With rev-vdW-DF2, we obtain for adsorbed CHCHCHCC on the Ni-terminated δ-phase Ni$_{2}$Si(100) slab (lattice parameters b < a < c) with a preadsorbed Si coverage of 19.1 nm⁻² (1.05 nm² of surface per periodic cell) (remark: the surface itself rearranges; the layer rearranges into a lower form than its reference; an adsorbed state may be short-lived) a net charge of the adsorbed species by Bader analysis of -4.12 e, a ΔΦ$_{ads}$ of -0.27 eV and a highest harmonic vibrational frequency of the adsorbate of 3065 1/cm.

With rev-vdW-DF2, we obtain for SiHCl$_{2}$ adsorbed on a silicon-terminated TaSi$_{2}$(10$\bar{1}$2) slab precovered with 6.5 iodine atoms per nm² (1.53 nm² of surface per periodic cell) (remark: the surface itself rearranges; the layer rearranges into a higher form than its reference, and a lower one may exist; an adsorbed state may be short-lived; the search may have missed a lower arrangement of the layer) a net charge of the adsorbed species by Bader analysis of -0.19 e, a ΔΦ$_{ads}$ of -0.02 eV and a highest harmonic vibrational frequency of the adsorbate of 2116 1/cm.

Calculations on SiH$_{3}$(NiPr$_{2}$) adsorbed on hydroxylated wurtzite ZnO(0001) with 5.6 bridging OH per nm² (adsorbed without dissociation, 0.92/nm²) with r2SCAN+rVV10 (remark: the slab has an unscreened polarization field; at best metastable, as a reacted form is lower in r2SCAN+rVV10; a bond of the surface opens) yield a net charge of the adsorbed species by Bader partitioning of 0.26 e and a ΔE$_{vac}$ on adsorption of 1.03 eV.

With rev-vdW-DF2, we obtain for COOH adsorbed on Rh(211) precovered with 2.8 CH2CHCH2 per nm² (1.07 nm² cell) a net charge of the adsorbed species by Bader analysis of -0.33 e, a ΔΦ$_{ads}$ of 0.19 eV and a highest harmonic vibrational frequency of the adsorbate of 3449 1/cm.

With rev-vdW-DF2, we obtain for atomic O on MeCp-precovered (1.9 nm⁻²) Ru(0001) (1.59 nm² of surface per periodic cell) a net charge of the adsorbed species by Bader analysis of -0.89 e, a ΔΦ$_{ads}$ of 0.01 eV and a highest harmonic vibrational frequency of the adsorbate of 463 1/cm.

Calculations on Ti(NMe2)4 adsorbed on bare Cu2O(111) (coverage 0.81 per nm², intact) with r2SCAN+rVV10 (remark: partly dissociated, with a bond stretched by over 18%) yield a net charge of the adsorbed species by Bader partitioning of 0.17 e and a ΔE$_{vac}$ on adsorption of -1.15 eV.

Calculations on SiHI2 adsorbed on Si-terminated tetragonal MoSi2(112) precovered with 3.6 (Cp) per nm² (1.65 nm² of surface per periodic cell) with rev-vdW-DF2 (remark: the layer rearranges into a higher form than its reference, and a lower one may exist; the search may have missed a lower arrangement of the layer) yield a net charge of the adsorbed species by Bader analysis of -0.18 e, a ΔΦ$_{ads}$ of 0.15 eV and a highest harmonic vibrational frequency of the adsorbate of 2092 1/cm.

With rev-vdW-DF2, we obtain for Pt–(cyclic CCHCHCHCH) fragment on the Pt(111) surface (remark: an adsorbate's ring lies on the surface, and has nearly left its metal) a net charge of the adsorbed species by Bader analysis of 0.09 e, an adsorption-induced work function shift Δφ for a surface area of 1.29 nm² per adsorbate of -0.89 eV and a highest harmonic vibrational frequency of the adsorbate of 3106 1/cm.

Calculations on SiH$_{2}$Cl$_{2}$ on fluorinated α-Al$_{2}$O$_{3}$(0001) with 5.1 nm⁻² terminal F and 5.1 nm⁻² bridging F (adsorbed without dissociation, 0.73/nm²) with r2SCAN+rVV10 (remark: at best metastable, as a reacted form is lower in r2SCAN+rVV10) yield a net charge of the adsorbed species by Bader partitioning of 0.05 e and a ΔE$_{vac}$ on adsorption of -0.85 eV.

With rev-vdW-DF2, we obtain for H$_{2}$ adsorbed on (111)-oriented iridium after prior adsorption of 2.5 C₅H₅ groups per nm² (1.61 nm² of surface per periodic cell) a net charge of the adsorbed species by Bader analysis of -0.02 e, a ΔΦ$_{ads}$ of 0.00 eV and a highest harmonic vibrational frequency of the adsorbate of 4188 1/cm.

Calculations on PH3 adsorbed on bare tetragonal SrTiO3(001), TiO2-ended (coverage 0.83 per nm², intact) with r2SCAN+rVV10 (remark: the real surface's reconstruction is left out) yield a net charge of the adsorbed species by Bader partitioning of 0.08 e and a ΔE$_{vac}$ on adsorption of -0.48 eV.

With r2SCAN+rVV10, we obtain for clean monoclinic HfO$_{2}$($\bar{1}$11) substrate after SiBr$_{4}$ adsorption (adsorbed without dissociation, 0.76/nm²) (remark: at best metastable, as a reacted form is lower in r2SCAN+rVV10; a bond of the surface opens) a net charge of the adsorbed species by Bader partitioning of 0.15 e and a ΔE$_{vac}$ on adsorption of 0.56 eV.

With rev-vdW-DF2, we obtain for WO$_{2}$Cl$_{2}$ adsorbed on the silicon-terminated (112) face of tetragonal WSi$_{2}$ already covered with 8.0 chlorine atoms per square nanometer (1.24 nm² of surface per periodic cell) (remark: the surface itself rearranges; the layer rearranges into a higher form than its reference, and a lower one may exist; an adsorbed state may be short-lived; the layer has a lower arrangement that the search missed; may include a further rebuilding of the surface) a net charge of the adsorbed species by Bader analysis of -2.72 e, a ΔΦ$_{ads}$ of -0.07 eV and a highest harmonic vibrational frequency of the adsorbate of 673 1/cm.

With rev-vdW-DF2, we obtain for Hf(HCl)(NH$_{2}$)Cl on Hf/N-terminated HfN(100) (remark: some starts fell apart, so it may be short-lived) a net charge of the adsorbed species by Bader analysis of -0.28 e, an adsorption-induced work function shift Δφ for a surface area of 1.03 nm² per adsorbate of -0.21 eV and a highest harmonic vibrational frequency of the adsorbate of 3387 1/cm.

With rev-vdW-DF2, we obtain for CH2OH adsorbed on Si-terminated HfSi(210) (axes b < c < a) a net charge of the adsorbed species by Bader analysis of -0.66 e, an adsorption-induced work function shift Δφ for a surface area of 1.07 nm² per adsorbate of -0.68 eV and a highest harmonic vibrational frequency of the adsorbate of 3629 1/cm.

With r2SCAN+rVV10, we obtain for CoCp2 adsorbed on bare Ni(111) (coverage 1.20 per nm², intact) (remark: partly dissociated, with a bond stretched by over 18%) a net charge of the adsorbed species by Bader partitioning of -0.36 e, a change in work function on adsorption (ΔΦ) of -1.23 eV and an adsorbate spin magnetic moment from Hirshfeld partitioning (absolute value) of 1.99 Bohr magnetons.

With r2SCAN+rVV10, we obtain for HBr adsorbed on Br-terminated Si(100)-(2×1) with one Br per dimer atom (adsorbed without dissociation, 0.85/nm²) a net charge of the adsorbed species by Bader partitioning of 0.00 e and a ΔE$_{vac}$ on adsorption of 0.21 eV.

With rev-vdW-DF2, we obtain for Si$_{2}$H$_{6}$ adsorbed on the (321) face of molybdenum with an existing adlayer of 1.8 acac/nm² (1.67 nm² cell, acac: acetylacetonate) (remark: an adsorbed state may be short-lived; only a state on top of the layer, and a chemisorbed one may have been missed; it may split as it lands; the layer has a lower arrangement that the search missed) a net charge of the adsorbed species by Bader analysis of 0.01 e, a ΔΦ$_{ads}$ of 0.12 eV and a highest harmonic vibrational frequency of the adsorbate of 2179 1/cm.

With rev-vdW-DF2, we obtain for Ni(CO)$_{4}$ on the CH$_{3}$-modified NiSi$_{2}$(111) slab (silicon termination, initial CH$_{3}$ surface density 5.2 per nm²) (1.15 nm² of surface per periodic cell) a net charge of the adsorbed species by Bader analysis of -0.05 e, a ΔΦ$_{ads}$ of -0.06 eV and a highest harmonic vibrational frequency of the adsorbate of 2098 1/cm.

Calculations on H$_{2}$ on Si-terminated C54 TiSi$_{2}$(111) with a preadsorbed hydrogen density of 17.6 × 10¹⁴ atoms/cm² (1.36 nm² of surface per periodic cell) with rev-vdW-DF2 (remark: the surface itself rearranges; the layer has a lower arrangement that the search missed; the search may have missed a lower arrangement of the layer; may include a further rebuilding of the surface) yield a net charge of the adsorbed species by Bader analysis of 0.00 e, a ΔΦ$_{ads}$ of 0.00 eV and a highest harmonic vibrational frequency of the adsorbate of 4277 1/cm.

Calculations on SiCl2 adsorbed on Co/Si-terminated CoSi(100) precovered with 16.2 Si per nm² (1.17 nm² cell) with rev-vdW-DF2 (remark: the surface itself rearranges; the layer rearranges into a lower form than its reference; the layer is metastable) yield a net charge of the adsorbed species by Bader analysis of -0.10 e, a ΔΦ$_{ads}$ of 0.43 eV and a highest harmonic vibrational frequency of the adsorbate of 522 1/cm.

Calculations on ZrCp(NMe2)3 adsorbed on a free monolayer of WS2 (coverage 0.72 per nm², intact) with r2SCAN+rVV10 yield a net charge of the adsorbed species by Bader partitioning of 0.02 e and a ΔE$_{vac}$ on adsorption of -0.17 eV.

Calculations on atomic H on RhSi(011) (MnP prototype, axes b < a < c, Si-terminated) precovered with 10.1 F per square nanometre (1.58 nm² of surface per periodic cell) with rev-vdW-DF2 (remark: the surface itself rearranges; the layer rearranges into a lower form than its reference; the layer has a lower arrangement that the search missed; may include a further rebuilding of the surface) yield a net charge of the adsorbed species by Bader analysis of -0.10 e, a ΔΦ$_{ads}$ of -0.01 eV and a highest harmonic vibrational frequency of the adsorbate of 1389 1/cm.

With rev-vdW-DF2, we obtain for atomic F adsorbed on Si-terminated NbSi2(10-12) precovered with 13.7 Si per nm² (1.53 nm² cell) (remark: the surface itself rearranges; the layer has a lower arrangement that the search missed) a net charge of the adsorbed species by Bader analysis of -0.86 e, a ΔΦ$_{ads}$ of 0.23 eV and a highest harmonic vibrational frequency of the adsorbate of 611 1/cm.

With rev-vdW-DF2, we obtain for SiH$_{2}$I$_{2}$ adsorbed on a silicon-terminated Mo$_{3}$Si(110) slab precovered with 7.4 bromine atoms per nm² (1.35 nm² of surface per periodic cell) a net charge of the adsorbed species by Bader analysis of 0.01 e, a ΔΦ$_{ads}$ of 0.09 eV and a highest harmonic vibrational frequency of the adsorbate of 2204 1/cm.

Calculations on OH adsorbed on Al/Co-terminated CoAl(110) precovered with 13.2 O per nm² (0.91 nm² cell) with rev-vdW-DF2 (remark: the surface itself rearranges; the layer rearranges into a higher form than its reference, and a lower one may exist; an adsorbed state may be short-lived; may include a further rebuilding of the surface) yield a net charge of the adsorbed species by Bader analysis of -0.84 e, a ΔΦ$_{ads}$ of -0.65 eV and a highest harmonic vibrational frequency of the adsorbate of 3716 1/cm.

Calculations on octafluorocyclobutane adsorbed on GaN(0001), with NH2 on three in four of the top Ga atoms and NH3 on the rest (adsorbed without dissociation, 0.95/nm²) with r2SCAN+rVV10 (remark: the slab has an unscreened polarization field) yield a net charge of the adsorbed species by Bader partitioning of -0.03 e and a ΔE$_{vac}$ on adsorption of 0.01 eV.

Calculations on MgCp2 adsorbed on hydroxylated β-Ga2O3(010), with 5.8 terminal OH and 5.8 bridging OH per nm² (adsorbed without dissociation, 0.73/nm²) with r2SCAN+rVV10 (remark: partly dissociated, with a bond stretched by over 18%) yield a net charge of the adsorbed species by Bader partitioning of 0.21 e and a ΔE$_{vac}$ on adsorption of 0.92 eV.

With r2SCAN+rVV10, we obtain for SiH$_{2}$Cl$_{2}$ on clean F-43m ZnS(110) (adsorbed without dissociation, 0.82/nm²) a net charge of the adsorbed species by Bader partitioning of 0.03 e and a ΔE$_{vac}$ on adsorption of -0.71 eV.

With rev-vdW-DF2, we obtain for HF adsorbed on an aluminum-terminated Al$_{3}$Ti(110) slab precovered with 15.0 fluorine atoms per nm² (1.4 nm² of surface per periodic cell) (remark: the surface itself rearranges; the layer rearranges into a lower form than its reference; may include a further rebuilding of the surface) a net charge of the adsorbed species by Bader analysis of -0.02 e, a ΔΦ$_{ads}$ of 0.38 eV and a highest harmonic vibrational frequency of the adsorbate of 3753 1/cm.

Calculations on PF$_{3}$_ad on the RhAl(110) facet terminated by both Al and Rh and already bearing Al(CH$_{3}$) at a surface density of 5.9 nm⁻² (1.01 nm² of surface per periodic cell) with rev-vdW-DF2 (remark: the layer rearranges into a higher form than its reference, and a lower one may exist) yield a net charge of the adsorbed species by Bader analysis of -0.18 e, a ΔΦ$_{ads}$ of 0.09 eV and a highest harmonic vibrational frequency of the adsorbate of 775 1/cm.

With r2SCAN+rVV10, we obtain for Mo(CO)6 adsorbed on bare rutile SnO2(110) (coverage 0.78 per nm², intact) a net charge of the adsorbed species by Bader partitioning of 0.04 e and a ΔE$_{vac}$ on adsorption of -1.06 eV.